1. FrAt (space group Pm$\bar{3}$m, cubic): HSE calculated energy gap 3.5 eV
2. Ba$_{2}$YTcO$_{6}$ (space group Fm$\bar{3}$m, cubic): r²SCAN mean atomic volume 15 Å³/atom